Simulation summary

1. the gas-phase dissociative electron attachment e⁻ + Hf(NMe2)3 → Hf(NMe2)2⁻ + NMe2: PBE0-D3(BJ)//ωB97X-D3(BJ) (remark: not checked against measurements) thermodynamic threshold (T = 0 K) 3.66 eV
2. gas-phase dissociative electron attachment e⁻ + nPrCOOH → CH3CH2CHC(O)OH⁻ + H, parent molecule: butyric acid: B2GP-PLYP-D3(BJ)//ωB97X-D3(BJ) (remark: not checked against measurements) thermodynamic threshold (T = 0 K) 2.33 eV